tetragonal ZrVN2 in P4/mmm by DFT-LDA (remark: doubtful) => magnetization M 0.08 μB/atom
V2S3Se, two-dimensional crystal, biaxially strained in plane by +4% by DFT-LDA => magnetization M 0.22 μB/atom
tetragonal LaMnZn2 in P4/mmm, under biaxial strain of -2.25% in the (001) plane, other dimensions fixed by DFT (PBEsol) => magnetization M 0.80 μB/atom
rhombohedral Mn2SnTiO6 in R3 by mBJ => magnetization M 0.00 μB/atom
orthorhombic VOCl in Pmmn, ε_biax = +2.25% in the (001) plane by rVV10 => magnetization M 0.67 μB/atom
tetragonal MnFeNi6 in P4/mmm, ε_biax = +0.75% in the (001) plane by DFT (PBE) => magnetization M 1.24 μB/atom
orthorhombic Pb2TiVSe6 in Pmm2 by r2SCAN meta-GGA => magnetization M 0.11 μB/atom
cubic Fe8CN in Fm-3m by r2SCAN meta-GGA => magnetization M 2.16 μB/atom
Na5Mn6O12 in P1 by PBE+U => magnetization M 0.65 μB/atom
monoclinic CoCu3Al5 in P2/m by PW91 => magnetization M 0.05 μB/atom
orthorhombic TiVO4 in Cmmm, uniaxial strain ∥ [001]: +1% by DFT (PBEsol) => magnetization M 0.17 μB/atom
hexagonal EuCo2Al9 in P6/mmm by PBE+U => magnetization M 0.59 μB/atom
tetragonal Mn2Sb in P4/nmm, -2.4% biaxial strain in the (001) plane by DFT (PBEsol) => magnetization M 0.00 μB/atom; vs observed: unstrained Mn2Sb (Cu2Sb (C38) type, P4/nmm): saturation moment per atom 0.624 μB (extrapolated to 0 K, magnetization)
tetragonal BaCrSb2 in I4/mmm, under 1.5 GPa pressure by WC => magnetization M 0.00 μB/atom
cubic TiCo in Pm-3m, cell parameters taken from TiOs by DFT (PBEsol) => magnetization M 0.44 μB/atom
Nb3Cr3C in Fd-3m by DFT (PBE) => magnetization M 0.00 μB/atom